O interstitial in amorphous Ga-Zn-O (Ga:Zn = 1:1), site hosting a peroxide anion at net defect charge 0, cation–O distances 1.93 Å (Ga) and 2.02 Å (Zn) for one atom, 1.96 and 1.96 Å (both Zn) for the other; HSE06 (relaxed in HSE06) (remark: a learned potential made the glass; not checked against measurements, and a related check on crystals missed; one site in one model; may include the glass's own relaxation); correlation energy U including structural relaxation -0.36 eV
hexagonal lanthanum sesquioxide, native O interstitial, spin-polarized, total moment 1 μB at charge state -1 and 0 μB at charge state -2; DD-r²SCAN (remark: one charge is never the lowest (negative U); such values missed their lab check); relaxation energy in charge state -1, from the equilibrium geometry of charge state -2 1.26 eV; electron–phonon coupling strength (Huang–Rhys factor) in charge state -1, from the geometry of charge state -2 46; accepting-mode phonon energy ħΩ for charge state -1, along the -1/-2 configuration coordinate 23 meV; relaxation energy in charge state -2, from the equilibrium geometry of charge state -1 1.40 eV; electron–phonon coupling strength (Huang–Rhys factor) in charge state -2, from the geometry of charge state -1 50; accepting-mode phonon energy ħΩ for charge state -2, along the -1/-2 configuration coordinate 24 meV
TiF₄ adsorbed on Al-terminated γ-TiAl(110) precovered with 8.8 H per nm², supercell area of 1.37 nm²; r²SCAN+rVV10//rev-vdW-DF2 (remark: the same calculation in rev-vdW-DF2 missed its lab check on clean surfaces; the slab's lower magnetic state isn't used); energy of adsorption (negative = exothermic) -2.85 eV; change in adsorption energy relative to the clean surface (positive = weaker binding) 0.05 eV
clean In₂O₃(111) (bixbyite, space group Ia-3), I atom (bonded to 2 In of the surface) of reacted SiH2I2 (split into H2ISi (on O) and I (on In)), at a coverage of 0.56/nm²; r²SCAN ΔSCF on r²SCAN+rVV10 geometries (remark: not checked against measurements; other products may be lower); chemical shift ΔE_b of the iodine 3d5/2 binding energy relative to iodine bonded to silicon in SiH₂I₂ vapour -2.10 eV; initial-state contribution to the I 3d5/2 core-level shift relative to I bonded to Si in gas-phase SiH₂I₂ -0.39 eV; screening contribution to the I 3d5/2 binding energy shift with respect to I bound to Si in gaseous SiH₂I₂ -1.71 eV